Calculated properties

## amorphous InGaZnO<sub>4</sub> with 6.9 OH groups/nm², N atom (in C11H24N3Zr; bonded to H, 2 C and Zr; donating an H bond to O) of reacted ZrCp(NMe2)3 (turned into C11H24N3Zr (with H from the slab, on Ga and O)), coverage 0.86 × 10¹⁴ cm⁻²
PBEsol ΔSCF on r2SCAN+rVV10 geometries results
remark: not checked against measurements; one small patch, and a learned potential made the glass; the surface is metastable, as it has a lower form; other products may be lower
N 1s binding energy shift with respect to N bound to 2 C and one Zr in gas-phase CpZr(NMe2)3: 1.84 eV

## amorphous HfO<sub>2</sub> with 6.7 OH groups/nm², N atom (bonded to 2 N, and to Hf of the surface) of intact adsorbed benzotriazole, coverage 0.84 × 10¹⁴ cm⁻²
r2SCAN ΔSCF on r2SCAN+rVV10 geometries results
remark: not checked against measurements; one small patch, and a learned potential made the glass; less sure, as electrons probably drifted into a level that the hole pulls down
core-level N 1s binding-energy shift (relative to N bonded to 2 N in gaseous benzotriazole): -0.59 eV
final-state (screening) part of the N 1s shift (relative to N bonded to 2 N in gaseous benzotriazole): -1.40 eV

## wurtzite AlN in P63mc, Ge on Al's site next to a vacancy of N, charge +2, atom: N with 3 Al at 1.91 to 1.93 Å and 1 Ge at 1.92 Å, 1.9 Å from the defect
HSE06 ΔSCF on r2SCAN geometries results
remark: such values missed their lab check
N 1s core-level binding energy shift from the defect-free crystal: 1.33 eV

## (-111)-oriented monoclinic ZrO<sub>2</sub> after surface hydroxylation (4.5 × 10¹⁴ OH/cm² in bridging sites), N atom (in C4H13N2OZr; bonded to 2 C and Zr) of the adsorbed product of the step O-Zr(NMe2)3* + H2O → O-Zr(NMe2)2(OH)* + HNMe2 (earlier: Zr(NMe2)4 binds at O-H and loses NMe2 as HNMe2), coverage 0.75 × 10¹⁴ cm⁻²
PBEsol ΔSCF on r2SCAN+rVV10 geometries results
remark: not checked against measurements; the product may have lower forms
N 1s XPS chemical shift referenced to nitrogen bonded to 2 C and Zr in gaseous tetrakis(dimethylamido)zirconium(IV): -0.46 eV

## β-silicon nitride, substitutional aluminum on the silicon site next to a silicon antisite on the nitrogen site, charge +2, on the N site with 3 Si at 1.73 Å, atom: N with 2 Si at 1.72 to 1.73 Å and 1 Al at 1.81 Å, 1.8 Å from the defect
HSE06 ΔSCF on r2SCAN geometries results
remark: such values missed their lab check
N 1s BE shift referenced to the same crystallographic site in the pristine host: 0.60 eV
N 1s core-level shift with respect to the site-averaged pristine bulk value: 0.70 eV

## wurtzite GaN in P63mc, O on N's site next to interstitial H, charge 0, atom: N with 4 Ga at 1.92 to 1.96 Å, 2.4 Å from the defect
HSE06 ΔSCF on r2SCAN geometries results
remark: such values missed their lab check
N 1s core-level binding energy shift from the defect-free crystal: -0.28 eV

## h-boron nitride, substitutional silicon on the boron site, at the measured lattice, charge +1, atom: N with 2 B at 1.44 Å and 1 Si at 1.66 Å, 1.7 Å from the defect
HSE06 ΔSCF on r2SCAN geometries results
remark: such values missed their lab check
N 1s core-level binding energy shift from the defect-free crystal: 0.86 eV

## polar-oriented Al<sub>0.25</sub>Ga<sub>0.75</sub>N with Si<sub>3</sub>N<sub>4</sub> overlayers, mean line of the regular N atoms inside the amorphous Si3N4 in a stack
PBEsol ΔSCF on HSE06 geometries results
remark: one small model of the interface; includes this model's interface dipole
core-level shift (CLS) of N 1s from its mean binding energy at interior sites of the Al<sub>0.25</sub>Ga<sub>0.75</sub>N: 0.14 eV

## Ru(0001), with a quarter layer of O in hcp hollows (2×2), N atom (bonded to 2 C and Si; one of 3 alike) of intact adsorbed SiH(NMe2)3, coverage 0.99 per nm²
RPBE ΔSCF on r2SCAN+rVV10 geometries results
remark: not checked against measurements; at best metastable, as a reacted form is lower
ΔE<sub>B</sub>(N 1s) relative to gas-phase 3DMAS (N bound to 2 C and Si), with Φ of the adsorbate-free surface added to the adsorbate's E<sub>B</sub>: 0.31 eV

## uncovered (111) face of CoSi<sub>2</sub> with a terminal silicon–cobalt–silicon trilayer, N atom (bonded to 3 Si of the surface) of adsorbed atomic N, coverage 0.91 × 10¹⁴ cm⁻²
r2SCAN ΔSCF on r2SCAN+rVV10 geometries results
remark: not checked against measurements; a bond of the surface opens
work-function-corrected N 1s binding energy shift vs. N with 3 bonded H neighbours in NH<sub>3</sub> vapour (Φ of the adsorbate-free surface added): -3.71 eV
initial-state N 1s binding energy shift (vs. N bound to 3 H in gaseous NH<sub>3</sub>, work function of the adsorbate-free surface added): 1.79 eV
final-state (FS) term of the N 1s CLS (ref. N bound to 3 H in NH<sub>3</sub> gas, adsorbate-free surface WF added): -5.50 eV

## hydroxylated α-Al<sub>2</sub>O<sub>3</sub>(0001) surface with 15.3 bridging OH groups per nm², N atom (in C6H18N3Zr; bonded to 2 C and Zr; one of 3 alike) of the adsorbed product of the step O-H* + Zr(NMe2)4 → O-Zr(NMe2)3* + HNMe2, coverage 0.73 × 10¹⁴ cm⁻²
r2SCAN ΔSCF on r2SCAN+rVV10 geometries results
remark: not checked against measurements; the product may have lower forms
N 1s XPS chemical shift referenced to nitrogen bonded to 2 C and Zr in gaseous tetrakis(dimethylamido)zirconium(IV): -1.47 eV
ΔE<sub>B</sub>(N 1s), initial-state part (vs. N bound to 2 C and Zr in gas-phase Zr(NMe2)4): -0.75 eV
final-state (screening) part of the N 1s shift (relative to N bonded to 2 C and Zr in gaseous Zr(NMe2)4): -0.72 eV

## amorphous SiO2 with 4.1 OH per nm², N atom (in a molecule with no bond to the surface; bonded to H and 2 C) of intact adsorbed pyrrole, coverage 0.69 per nm²
HSE06 ΔSCF on r2SCAN+rVV10 geometries results
remark: not checked against measurements; one small patch, and a learned potential made the glass; the surface is metastable, as it has a lower form
core-level N 1s binding-energy shift (relative to N bonded to H and 2 C in gaseous pyrrole): -0.11 eV

## (110) surface of molybdenum with a 2×1 superstructure of oxygen in threefold hollows at half-monolayer coverage, N atom (bonded to 2 C and Hf, and to Mo of the surface) of intact adsorbed Hf(NMe2)4, coverage 0.89 × 10¹⁴ cm⁻²
PBEsol ΔSCF on r2SCAN+rVV10 geometries results
remark: not checked against measurements; partly dissociated, with a bond stretched by over 18%; at best metastable, as a reacted form is lower
ΔBE(N 1s) vs. N bonded to 2 C and Hf in Hf(NMe2)4(g) after adding Φ of the adsorbate-free surface: 0.40 eV

## clean RuAl(110), N atom (bonded to N, and to Ru of the surface) of intact adsorbed N2, coverage 1.00 × 10¹⁴ cm⁻²
PBEsol ΔSCF on r2SCAN+rVV10 geometries results
remark: not checked against measurements
N 1s XPS chemical shift referenced to N bonded to N in gas-phase N<sub>2</sub>, with the work function of the surface without adsorbate added: -4.79 eV

## silicon (100) surface (2×1) whose dimers each carry one hydrogen atom and one OH group, with all the groups on the same side of the row, N atom (in C6H16HfN2; bonded to 2 C and Hf; one of 2 alike) of the adsorbed product of the step O-H* + O-Hf(NEtMe)3* → (O)2Hf(NEtMe)2* + HNEtMe (earlier: Hf(NEtMe)4 binds at O-H and loses NEtMe as HNEtMe), coverage 0.85 × 10¹⁴ cm⁻²
HSE06 ΔSCF on r2SCAN+rVV10 geometries results
remark: not checked against measurements; the product may have lower forms
N 1s core-electron binding energy (CEBE) relative to that of N with 2 C and one Hf as bonded neighbors in the free TEMAH molecule: -0.46 eV

## Ir(111)-(2×2) with 0.25 ML of O in fcc sites, N atom (bonded to 2 C and Hf; one of 2 alike) of intact adsorbed Hf(NMe2)4, coverage 0.98 × 10¹⁴ cm⁻²
r2SCAN ΔSCF on r2SCAN+rVV10 geometries results
remark: not checked against measurements
ΔBE(N 1s) vs. N bonded to 2 C and Hf in Hf(NMe2)4(g) after adding Φ of the adsorbate-free surface: 0.14 eV
initial-state shift ΔE<sub>init</sub>(N 1s) relative to N bonded to 2 C and Hf in a free Hf(NMe2)4 molecule, corrected by adding the work function of the slab without adsorbate: 1.72 eV
final-state (screening) part of the N 1s shift (relative to N bonded to 2 C and Hf in gaseous Hf(NMe2)4, after adding the adsorbate-free surface's work function): -1.58 eV

## Si3N4 on Si(001), N atom (bonded to 1 H at 1.02 Å and 2 Si at 1.70 to 1.72 Å; at the interface) in a stack
HSE06 ΔSCF results
remark: atoms' shifts narrowly missed their lab check; one small model of the interface
nitrogen 1s binding energy minus its average over the interior of the amorphous Si<sub>3</sub>N<sub>4</sub> layer: -0.51 eV

## Si2N2O in Cmc21, F on O's site next to interstitial H, charge -2, atom: N with 3 Si at 1.69 to 1.90 Å, 2.4 Å from the defect
HSE06 ΔSCF on r2SCAN geometries results
remark: such values missed their lab check
N 1s core-level binding energy shift from the defect-free crystal: -2.36 eV

## hexagonal lanthanum oxide in #164, substitutional nitrogen on the oxygen site next to an interstitial hydrogen atom, charge 0, on the O site with 6 La at 2.73 Å, atom: N with 1 H at 1.02 Å, 6 La at 2.68 to 2.88 Å and 6 O at 3.11 to 3.18 Å, part of the defect
PBEsol ΔSCF on r2SCAN geometries results
remark: such values missed their lab check
N 1s core-level binding energy shift relative to substitutional N on the O site in charge state -1: 1.42 eV

## hydroxylated anatase TiO<sub>2</sub> (001) facet with 4.7 singly coordinated OH groups per nm², N atom (in C8H25HfN4; bonded to H, 2 C and Hf) of reacted Hf(NMe2)4 (turned into C8H25HfN4 (with H from the slab, on O and Ti)), coverage 0.78 × 10¹⁴ cm⁻²
r2SCAN ΔSCF on r2SCAN+rVV10 geometries results
remark: not checked against measurements; the real surface's full reconstruction is left out; other products may be lower
N 1s binding energy shift relative to N bonded to 2 C and one Hf in gas-phase TDMAH: 2.15 eV
initial-state N 1s CLS vs N bonded to 2 C and Hf in Hf(NMe2)4(g): 2.62 eV
electronic relaxation contribution to the nitrogen 1s core-electron binding energy shift relative to N bound to 2 C and Hf in gas-phase Hf[N(CH3)2]4: -0.47 eV

## pristine W(110), N atom (bonded to 4 W of the surface) of adsorbed atomic N, coverage 0.88 × 10¹⁴ cm⁻²
r2SCAN ΔSCF on r2SCAN+rVV10 geometries results
remark: not checked against measurements
work-function-corrected N 1s binding energy shift vs. N with 3 bonded H neighbours in NH<sub>3</sub> vapour (Φ of the adsorbate-free surface added): -3.92 eV
initial-state N 1s binding energy shift (vs. N bound to 3 H in gaseous NH<sub>3</sub>, work function of the adsorbate-free surface added): 1.71 eV
final-state (FS) term of the N 1s CLS (ref. N bound to 3 H in NH<sub>3</sub> gas, adsorbate-free surface WF added): -5.63 eV

## fully strained Al<sub>0.25</sub>Ga<sub>0.75</sub>N epilayer on GaN(0001), N atom (bonded to 1 Al at 1.90 Å and 3 Ga at 1.92 to 1.99 Å; 2.3 Å from the defect's centre; 6.2 Å into the Al0.25Ga0.75N from the interface at the Ga face (0001) of GaN) at interstitial H (charge -1; 4.8 Å into the Al0.25Ga0.75N from the interface at the Ga face (0001) of GaN) in a stack
PBEsol ΔSCF on HSE06 geometries results
remark: atoms' shifts narrowly missed their lab check; one small model of the interface; the alloy is an ordered stand-in; includes this model's interface dipole
N 1s binding energy shift referenced to the average in the interior of defect-free GaN: -0.58 eV
ΔE<sub>init</sub>(N 1s) relative to the mean binding energy inside defect-free GaN: -0.65 eV
core-hole relaxation part of the N 1s chemical shift with respect to the mean line inside the defect-free GaN: 0.07 eV

## clean MgO(100), N atom (bonded to 2 C and Zr, and to Mg of the surface; one of 3 alike) of intact adsorbed Zr(NEtMe)4, coverage 0.71 × 10¹⁴ cm⁻²
PBEsol ΔSCF on r2SCAN+rVV10 geometries results
remark: not checked against measurements
N 1s binding energy shift relative to N bonded to 2 C and Zr in gas-phase TEMAZ: -0.35 eV

## clean C54 TiSi<sub>2</sub>(001) surface, N atom (bonded to 2 N, and to Si of the surface) of intact adsorbed benzotriazole, coverage 0.64 × 10¹⁴ cm⁻²
RPBE ΔSCF on r2SCAN+rVV10 geometries results
remark: not checked against measurements; the thin slab distorts; the surface is metastable, as it has a lower form
core-level N 1s binding-energy shift (relative to N bonded to 2 N in gaseous benzotriazole, after adding the adsorbate-free surface's work function): -2.82 eV